DFT results

compound & space group & functional & result \\
\hline
CaTaWO$_{6}$ & P4$_{2}$nm & r2SCAN+U & mean Bader charge (Ca) 1.62 e; mean Bader charge (Ta) 3.02 e; mean Bader charge (W) 2.91 e; mean Bader charge (O) -1.26 e \\
Na$_{4}$CoBr$_{6}$ & Cc & r2SCAN+U+rVV10 & mean Bader charge (Na) 0.88 e; mean Bader charge (Co) 1.06 e; mean Bader charge (Br) -0.76 e \\
C10H10N4O2 & P-1 & r2SCAN+rVV10 & mean Bader charge (C) 0.39 e; mean Bader charge (H) 0.24 e; mean Bader charge (O) -1.00 e; mean Bader charge (N) -1.09 e \\
MgCdSeS & P3m1 & r2SCAN+rVV10 & mean Bader charge (Mg) 1.66 e; mean Bader charge (Cd) 0.92 e; mean Bader charge (Se) -1.44 e; mean Bader charge (S) -1.13 e \\
Tb$_{4}$HfAl$_{15}$ & R$\bar{3}$m & r2SCAN meta-GGA & mean Bader charge (Tb) 1.05 e; mean Bader charge (Hf) 0.94 e; mean Bader charge (Al) -0.34 e \\
Ti$_{3}$Rh$_{2}$IrGa$_{3}$ & P$\bar{6}$2m & r2SCAN meta-GGA & mean Bader charge (Ti) 1.44 e; mean Bader charge (Rh) -1.50 e; mean Bader charge (Ir) -1.49 e; mean Bader charge (Ga) 0.05 e \\
Na$_{3}$BaSr$_{2}$As$_{2}$P & Amm2 & r2SCAN+rVV10 & mean Bader charge (Na) 0.77 e; mean Bader charge (Ba) 1.22 e; mean Bader charge (Sr) 1.38 e; mean Bader charge (As) -2.07 e; mean Bader charge (P) -2.15 e \\
C$_{14}$H$_{12}$ClNO$_{3}$S & P$\bar{1}$ & r2SCAN+rVV10 & mean Bader charge (C) 0.09 e; mean Bader charge (H) 0.11 e; mean Bader charge (O) -1.32 e; mean Bader charge (N) -1.44 e; mean Bader charge (S) 3.16 e; mean Bader charge (Cl) -0.24 e \\